Calculated properties

formula	space group	case	functional	remark	result
Mo<sub>4</sub>Al<sub>2</sub>CN	P-31m	-	PET-OMat-S (machine-learned potential)	-	shear modulus (Hill average) 60.29 GPa; Young's modulus (Hill average) 165.0 GPa; elastic constant C11 257.5 GPa; elastic constant C12 197.5 GPa; elastic constant C13 159.1 GPa; elastic constant C33 337.7 GPa
Ir<sub>2</sub>AgRh<sub>3</sub>Ni<sub>2</sub>Al<sub>8</sub>	Amm2	-	MACE-MPA-0 (machine-learned potential)	-	shear modulus (Hill average) 71.37 GPa; Young's modulus (Hill average) 189.4 GPa; Poisson's ratio (Hill average) 0.327; longitudinal speed of sound in a polycrystal 5.651 km/s; transverse speed of sound in a polycrystal 2.865 km/s; elastic Debye temperature 401.1 K
Nb<sub>2</sub>Ru<sub>3</sub>	I4/mmm	-	MACE-MPA-0 (machine-learned potential)	-	shear modulus (Hill average) 46.26 GPa; Young's modulus (Hill average) 129.6 GPa; elastic constant C11 278.2 GPa; elastic constant C12 256.5 GPa; elastic constant C13 163.8 GPa; elastic constant C33 262.9 GPa
PbO	P4/nmm	-	r2SCAN+rVV10	-	shear modulus (Hill average) 20.79 GPa; Young's modulus (Hill average) 53.31 GPa; elastic constant C11 129.0 GPa; elastic constant C12 38.36 GPa; elastic constant C13 15.17 GPa; elastic constant C33 39.63 GPa
CsRb<sub>3</sub>P<sub>2</sub>Br<sub>10</sub>	Pmm2	at the lattice parameters of CsRb<sub>3</sub>P<sub>2</sub>Cl<sub>10</sub>	DFT (PBEsol)	-	shear modulus (Hill average) 10.90 GPa; Young's modulus (Hill average) 28.53 GPa; Poisson's ratio (Hill average) 0.309; longitudinal speed of sound in a polycrystal 3.041 km/s; transverse speed of sound in a polycrystal 1.598 km/s
Ru<sub>3</sub>Pt<sub>2</sub>Ag	Cm	-	PET-OMAD-S (machine-learned potential)	-	shear modulus (Hill average) 108.1 GPa; Young's modulus (Hill average) 283.5 GPa; Poisson's ratio (Hill average) 0.311; longitudinal speed of sound in a polycrystal 5.055 km/s; transverse speed of sound in a polycrystal 2.648 km/s; elastic Debye temperature 362.6 K
Co<sub>2</sub>NiAg	P2<sub>1</sub>/m	-	EAM (force field)	-	shear modulus (Hill average) 43.14 GPa; Young's modulus (Hill average) 117.6 GPa; Poisson's ratio (Hill average) 0.363; longitudinal speed of sound in a polycrystal 4.681 km/s; transverse speed of sound in a polycrystal 2.170 km/s; elastic Debye temperature 310.4 K
Ag3Rh3Cu6Al4	Cm	-	MACE-MPA-0 (machine-learned potential)	-	shear modulus (Hill average) 29.93 GPa; Young's modulus (Hill average) 83.27 GPa; Poisson's ratio (Hill average) 0.391; longitudinal speed of sound in a polycrystal 4.503 km/s; transverse speed of sound in a polycrystal 1.904 km/s; elastic Debye temperature 265.3 K
BaCa<sub>3</sub>Mg<sub>4</sub>Bi<sub>4</sub>H<sub>4</sub>	I4mm	-	PET-OMAD-S (machine-learned potential)	-	shear modulus (Hill average) 21.51 GPa; Young's modulus (Hill average) 53.89 GPa; elastic constant C11 67.33 GPa; elastic constant C12 24.96 GPa; elastic constant C13 24.31 GPa; elastic constant C33 48.95 GPa
MoCuO<sub>4</sub>	Cmmm	-	DFT (PBEsol)	doubtful	shear modulus (Hill average) 58.29 GPa; Young's modulus (Hill average) 147.5 GPa; Poisson's ratio (Hill average) 0.265; longitudinal speed of sound in a polycrystal 5.708 km/s; transverse speed of sound in a polycrystal 3.227 km/s; elastic Debye temperature 479.7 K
Zr5S8	R-3m	-	MACE-MPA-0 (machine-learned potential)	-	shear modulus (Hill average) 38.33 GPa; Young's modulus (Hill average) 96.37 GPa; elastic constant C11 131.9 GPa; elastic constant C12 40.09 GPa; elastic constant C13 40.53 GPa; elastic constant C33 95.54 GPa
Sc2In2GaN5	R3m	-	PET-OMat-S (machine-learned potential)	-	shear modulus (Hill average) 84.74 GPa; Young's modulus (Hill average) 218.9 GPa; elastic constant C11 322.2 GPa; elastic constant C12 127.7 GPa; elastic constant C13 86.12 GPa; elastic constant C33 331.7 GPa
Nb<sub>3</sub>Zr<sub>3</sub>VBi<sub>2</sub>	P-62m	-	PET-OMat-S (machine-learned potential)	-	shear modulus (Hill average) 41.39 GPa; Young's modulus (Hill average) 109.9 GPa; elastic constant C11 166.3 GPa; elastic constant C12 95.45 GPa; elastic constant C13 80.20 GPa; elastic constant C33 128.4 GPa
Mn<sub>2</sub>SiGe	P2<sub>1</sub>	-	PET-OMat-S (machine-learned potential)	-	shear modulus (Hill average) 96.20 GPa; Young's modulus (Hill average) 223.2 GPa; Poisson's ratio (Hill average) 0.160; longitudinal speed of sound in a polycrystal 5.845 km/s; transverse speed of sound in a polycrystal 3.718 km/s; elastic Debye temperature 523.5 K
Ag<sub>4</sub>AlGa<sub>3</sub>Se<sub>8</sub>	C2	-	SevenNet-l3i5 (machine-learned potential)	-	shear modulus (Hill average) 15.48 GPa; Young's modulus (Hill average) 42.09 GPa; Poisson's ratio (Hill average) 0.359; longitudinal speed of sound in a polycrystal 3.670 km/s; transverse speed of sound in a polycrystal 1.719 km/s; elastic Debye temperature 195.1 K
ScIn<sub>3</sub>C<sub>3</sub>	P6<sub>3</sub>/mmc	-	DFT (PBEsol)	-	shear modulus (Hill average) 73.79 GPa; Young's modulus (Hill average) 185.0 GPa; elastic constant C11 257.8 GPa; elastic constant C12 112.7 GPa; elastic constant C13 59.47 GPa